First-principles data

We ran rev-vdW-DF2//r2SCAN+rVV10 on the reaction Ru(dmbd)(CO)2* + H2 → Ru(dmbd)(CO)2(H2) (which leaves the surface) on amorphous HfO2 with 6.7 OH per nm², carrying the product of Ru(dmbd)(CO)3 → Ru(dmbd)(CO)2* + CO (1.19 nm² cell) (remark: not checked against measurements; a lower path may exist; one patch of a glass that a learned potential made; the precursor's own reaction is doubtful; the reference surface relaxed to a lower form; the saddle may be that of another motion) and found that its transition-state energy (relative to the separated reactants) is 0.56 eV.
When the reaction [CH3O]* + Ru(tmm)(CO)3 → [CH3O]Ru(tmm)(CO)2* + CO (Ru(tmm)(CO)3 = tricarbonyl(trimethylenemethane)ruthenium) at a full inhibitor layer of trimethoxy(propyl)silane (bound by Si(nPr)(OMe)3 → SiC5H13O2* + CH3O*; 1.7 per nm²), less one molecule per cell, on bare TiN(100) slab (slab cell with a surface area of 1.78 nm²) is calculated with optB88-vdW//r2SCAN+rVV10 (remark: not checked against measurements; a spectator ligand has slipped on or left its metal; from a constrained structure, not a true saddle), the transition-state energy (relative to the separated reactants) is 0.28 eV and the activation barrier (from the adsorbed state) is 1.81 eV.
When the reaction Ru(chd)(CO)3 → Ru(chd)(CO)3* (between the inhibitors; Ru(chd)(CO)3 = tricarbonyl(1,3-cyclohexadiene)ruthenium) at a full inhibitor layer of trimethoxy(propyl)silane (bound by Si(nPr)(OMe)3 → SiC6H15O3* + ½ H2; 1.9 per nm²) on bare (0001) face of ruthenium (slab cell with a surface area of 1.57 nm²) is calculated with r2SCAN+rVV10 (remark: not checked against measurements; the inhibitors move aside, over an unknown barrier; the top may be a constrained point on the way into the layer), the transition-state energy (relative to the separated reactants) is 0.57 eV and the activation barrier (from the adsorbed state) is 1.27 eV.
When the reaction O-H* + Ru(dmpd)2 → O-Ru(dmpd)* + Hdmpd (Ru(dmpd)2 = bis(2,4-dimethylpentadienyl)ruthenium) at a full inhibitor layer of (dimethylamino)trimethylsilane (bound by SiMe3(NMe2) + H* → SiC3H9* + C2H7N; 2.8 per nm²) on a-SiO2 with an OH site density of 4.1 sites/nm² (slab cell with a surface area of 1.45 nm²) is calculated with optB88-vdW//r2SCAN+rVV10 (remark: not checked against measurements; from a constrained structure, not a true saddle; one patch of a glass that a learned potential made; the slab has a lower form), the transition-state energy (relative to the separated reactants) is 2.37 eV, the activation barrier (from the adsorbed state) is 3.22 eV and the shift of the transition-state energy by the inhibitor (inhibited less uninhibited surface, each at its best site) is 2.64 eV.
We ran rev-vdW-DF2//r2SCAN+rVV10 on the reaction [C6H5S]* + Ru(tmm)(CO)3 → [C6H5S]Ru(tmm)(CO)2* + CO (Ru(tmm)(CO)3 = tricarbonyl(trimethylenemethane)ruthenium) at a full inhibitor layer of benzenethiol (bound by PhSH + NH2* → C6H5S* + NH3; 3.4 per nm²) on a-Si3N4 surface bearing 4.3 NH2 groups and 4.3 NH groups per nm² (slab cell with a surface area of 1.16 nm²) (remark: not checked against measurements; a higher saddle may lie on the way; an unconfirmed saddle; its edge-sharing tetrahedra may be unusually reactive; one patch of a glass that a learned potential made; the slab has a lower form) and found that its transition-state energy (relative to the separated reactants) is 2.76 eV and its activation barrier (from the adsorbed state) is 3.18 eV.
When the reaction O-H* + HfI4 → O-HfI3* + HI on a-Al2O3 with an OH site density of 7.2 sites/nm² (slab cell with a surface area of 1.11 nm²) is calculated with r2SCAN+rVV10 (remark: this method missed its lab check on barriers; a higher saddle may lie on the way; a lower path may exist; one patch of a glass that a learned potential made; other bonds change too; the slab has a lower form), the transition-state energy (relative to the separated reactants) is -1.50 eV.
When the reaction HfCp(NMe2)3 → C11H22HfN3* + H* (by C-H scission; HfCp(NMe2)3 = (cyclopentadienyl)tris(dimethylamido)hafnium) at a full inhibitor layer of benzotriazole (bound by benzotriazole → C6H5N3*; 2.0 per nm²), less one molecule per cell, on bare W(110) (1.48 nm² cell) is calculated with rev-vdW-DF2//r2SCAN+rVV10 (remark: not checked against measurements), the transition-state energy (relative to the separated reactants) is -1.00 eV, the activation barrier (from the adsorbed state) is 1.05 eV, the shift of the transition-state energy by the inhibitor (inhibited less uninhibited surface, each at its best site) is 1.67 eV and the reaction energy (from the separated reactants to the adsorbed products) is -2.09 eV.
When the reaction [C5H7O2]* + HfCpCl3 → Cl* + [C5H7O2]Hf(C5H5)Cl2* (HfCpCl3 = trichloro(cyclopentadienyl)hafnium) at a full inhibitor layer of acetylacetone (enol) (bound by Hacac → C5H7O2* + ½ H2; 2.7 per nm²) on bare (111) face of copper (slab cell with a surface area of 1.48 nm²) is calculated with rev-vdW-DF2//r2SCAN+rVV10 (remark: not checked against measurements; from a constrained structure, not a true saddle; the top may be a constrained point on the way into the layer), the transition-state energy (relative to the separated reactants) is 0.13 eV.
When the reaction Ru(EtCp)(NC4H4) → C11H12NRu* + H* (by C-H scission; Ru(EtCp)(NC4H4) = (ethylcyclopentadienyl)(pyrrolyl)ruthenium) on bare (110) face of molybdenum (slab cell with a surface area of 1.12 nm²) is calculated with optB88-vdW//r2SCAN+rVV10 (remark: r2SCAN+rVV10 missed its lab check on barriers), the transition-state energy (relative to the separated reactants) is -3.46 eV.